{"formula": "tetragonal lutetium oxide chloride", "sg": "P4/nmm, tetragonal", "xc": "HSE06", "calculated least direct gap [eV]": 6.48}
{"formula": "tetragonal BaAu7As", "sg": "P4/nmm, tetragonal", "xc": "r2SCAN", "net magnetic moment [μB/atom]": 0.00}
{"formula": "monoclinic Li3CoCr2O6", "sg": "C2/m, monoclinic", "xc": "r2SCAN+U", "volume [Å³/atom]": 8.5}
{"formula": "monoclinic La2ThSnS6", "sg": "P21/m, monoclinic", "xc": "r2SCAN+rVV10", "net magnetic moment [μB/atom]": 0.00}